Simulation summary

amorphous InGaZnO4 generated with a cooling rate of 3 K/ps, 24 Zn atoms, undefected host, quenched structure no. 6 by DFT-r2SCAN (remark: such values missed their lab check; a learned potential made the glass) → site-averaged absolute value of C_Q for ⁶⁷Zn (all Zn sites) 21.0 MHz, mean absolute ⁶⁷Zn quadrupolar coupling constant C_Q over the 16 sites coordinated by 4 O atoms 21.0 MHz, mean absolute ⁶⁷Zn quadrupolar coupling constant C_Q over the 7 sites coordinated by 5 O atoms 16.3 MHz